formula; case; functional; remark; log10 of the molecular desorption rate constant in s⁻¹ at 150 °C
bare Ru(0001) slab; "tetrakis(tert-butoxo)hafnium adsorbed on a full inhibitor layer of butylphosphonic acid (bound by BuPO3H2 → PC4H10O3* + ½ H2; 5.7 per nm²), less one molecule per cell,, slab cell with a surface area of 1.57 nm²"; transition-state theory on r2SCAN+rVV10; "not checked against measurements; the reference layer relaxed to a lower form; with estimated vibrations"; 11.7
bare Cu(111) slab; "tetrakis(dimethylamido)hafnium adsorbed on a full inhibitor layer of pyrrole (bound by pyrrole → C4H4N* + ½ H2; 4.0 per nm²), less one molecule per cell,, slab cell with a surface area of 1.48 nm²"; transition-state theory on rev-vdW-DF2//r2SCAN+rVV10; "not checked against measurements; the inhibitors move aside, over an unknown barrier; with estimated vibrations"; 12.2